1. TiSn3S8 (space group R-3m): DFT-r2SCAN electron effective mass 0.53 m_0
2. AlBNAs (space group R3m): PET-OMat-S (machine-learned potential) lowest Γ-point phonon frequency excluding acoustic modes (imaginary reported as negative) 153.5 cm⁻¹
3. rock salt lithium chloride (space group Fm-3m): DFT (LDA) calculated lowest direct bandgap 6.216 eV [measured: band gap 9.4 eV (rock salt, mostly low-temperature values)]
4. HfV3O8 (space group C2/m): PET-OMat-S (machine-learned potential) V/N 11 Å³ per atom